Simulation summary

r²SCAN gives C at the As position complexed with Te at the As position in CuAu-type InGaAs2 (In/Ga ordered on alternating (001) planes (real alloy mostly random), charge state 0, Cs symmetry) a C–Ga separation averaged over 2 neighbours of the defect's carbon atom (64-site supercell, single-k-point sampling) of 2.029 angstrom and a total spin magnetic moment of 0 Bohr magnetons. LAK ΔSCF on r²SCAN geometries gives a Hf atom (bonded to 6 O at 1.99 to 2.17 Å; 2.0 Å from the defect's centre; 3.1 Å into the monoclinic HfO2(010) from the electrode's outer plane) at an O vacancy (4.1 Å into the monoclinic HfO2(010) from the electrode's outer plane) in a stack of monoclinic HfO2(010) slab contacted on both sides by TiN(001), with a surplus of 7.5 O atoms nm⁻² (remark: atoms' shifts narrowly missed their lab check; one small model of the interface; includes a wider rearrangement of the stack; atoms move off their sites; the defect has rebonded away from its first site; a lower structure may be missing; the oxide's binding energies are probably too high) a Hf 4f binding-energy shift from gaseous HfF4 (Fermi-level reference for the solid, vacuum-level reference for the gas) of -8.45 eV. BEEF-vdW on rescaled rev-vdW-DF2 geometries gives one palladium atom incorporated on the aluminum sublattice of CoAl at 2.1 Å below the Al/Co-terminated (110) face (remark: the same calculation in rev-vdW-DF2 missed its lab check on pure metals; magnetic, but relaxed without spin) a substitution energy of Pd for Al relative to bulk Pd and bulk Al of 2.10 eV and an impurity segregation energy, E(this site) − E(same site type 4.1 Å deep) of -0.09 eV. HSE06 on r²SCAN geometries gives Ge on B's site at the B core of the 90° Shockley partial in BAs (F-43m) (Burgers vector 1/6⟨112⟩, line along ⟨110⟩, glide plane (111), core structure: glide set, with the double-period reconstruction, one defect per 13.5 Å of line) (remark: not checked against measurements) a thermodynamically stable defect charge state at the core, midgap Fermi level of 1 e and a most stable charge state in the bulk with the Fermi level at mid-gap of 1 e. r²SCAN on HSE06 geometries gives F at the O position complexed with Mg at the Hf position in monoclinic HfO2 (No. 14) (charge 0, spin 1/2, on the O site with 3 Hf at a mean 2.08 Å, about C1 symmetry, nucleus: Hf with 7 O at 2.03 to 2.22 Å, 2.17 Å from the atom with the most spin) (remark: this charge is never the stable one) a spin density integrated over the atom's Voronoi cell of -0.013 electrons. rev-vdW-DF2 predicts that Rh(110) with B at the transition state for inward diffusion (1.6 B/nm², most stable subsurface site at depth ≤ 2.15 Å ↔ most stable site at depth 2.15–4.3 Å) has a largest host-lattice atomic displacement u_max of 0.84 angstrom and a host-lattice strain energy of 2.40 eV. binary-encounter-Bethe (BEB) theory on Hartree-Fock orbitals with an ωB97M-V threshold predicts that gaseous Zr(SiMe3)(OMe)3 (name: trimethoxo(trimethylsilyl)zirconium) (remark: not checked against measurements) has a rate coefficient for ionization by electron impact (Maxwell–Boltzmann distribution, k_BT_e = 2 eV) of 1.1e-15 m³/s, a rate coefficient for ionization by electron impact (Maxwell–Boltzmann distribution, k_BT_e = 3 eV) of 6.9e-15 m³/s, a rate coefficient for ionization by electron impact (Maxwell–Boltzmann distribution, k_BT_e = 5 eV) of 4e-14 m³/s and a rate coefficient for ionization by electron impact (Maxwell–Boltzmann distribution, k_BT_e = 10 eV) of 2e-13 m³/s. r²SCAN predicts that an O atom (bonded to 3 Ga at 1.84 to 2.02 Å) in amorphous indium-gallium oxide (1:5 In:Ga) (quenched structure 7, no defects) (remark: such values missed their lab check; a learned potential made the glass) has a C_Q (e²qQ/h) of ¹⁷O of 4.68 MHz and a quadrupole asymmetry parameter η of 0.59. HISS predicts that interstitial O in a-InGaZnO4 cooled at a rate of 3 K ps⁻¹ (at a site where it rests at charge 0 as a peroxide ion, with O bonded to Ga at 2.01 Å, In at 2.19 Å, In at 2.30 Å, and O bonded to Zn at 1.96 Å, In at 2.42 Å, Fermi level at the conduction band minimum, against ½O2) (remark: a learned potential made the glass; not checked against measurements, and a related check on crystals missed; a single hole may be bound too weakly; one site in one model) has an energy of formation for charge state -1 of 0.00 eV. r²SCAN+rVV10 gives the band of the O-H stretch of weakly hydrogen-bonded OH bonded to two Al (one mode per cell) at the reacting site after the step O-H* + MoOCl4 → O-MoOCl3* + HCl on OH-terminated α-Al2O3(0001) with 15.3 bridging OH nm⁻² (cell area 1.4 nm²) (remark: such values missed their lab check in r2SCAN+rVV10; the product may have lower forms; rough for a hydrogen-bonded group) an anharmonic wavenumber ν̃_anh (Morse approximation) of 3506 cm-1. r²SCAN ΔSCF on r²SCAN+rVV10 geometries gives a C atom (in C2H2; bonded to H and C, and to C of the surface) of reacted C2H2 (turned into C3H5 (with CH3 from the slab, on Si)) on α-cristobalite SiO2(101) with OSiMe3 and OH coverages of 2.4 and 2.4 nm⁻² (0.61 nm⁻² coverage) (remark: not checked against measurements; one of several forms of this termination; other products may be lower) a C 1s BE shift (ref. C bound to H and C in C2H2 gas) of -2.09 eV, an initial-state term of the C 1s core-level binding-energy shift relative to C with H and C neighbours in gaseous C2H2 of -0.24 eV and a C 1s final-state shift referenced to the C bonded to C and H in C2H2(g) of -1.85 eV. rev-vdW-DF2 predicts that the reaction Ni(tmeda)(C2H4)Cl* → Ni(tmeda)Cl* + C2H4* on Ni(111) (tmeda: tetramethylethylenediamine) (remark: this method missed its lab check; the path may rise further; only an estimate, as no saddle converged; further bonds break past the saddle) has a barrier height from the adsorbed reactant to the transition state of 0.25 eV.